DFT results

crystal & symmetry & method & result \\
\hline
ordered In₀.₇₅Ga₀.₂₅P & R3m & MACE-MPA-0 (machine-learned potential) & volume 25.3 A^3/atom \\
MgZn2S2Se & P3m1 & SevenNet-0 (machine-learned potential) & VRH shear modulus G 24.19 GPa; isotropic Young's modulus in the Voigt–Reuss–Hill (VRH) scheme 63.97 GPa; elastic stiffness constant C11 94.16 GPa; elastic stiffness constant C12 46.51 GPa; elastic stiffness constant C13 37.73 GPa; elastic stiffness constant C33 107.4 GPa \\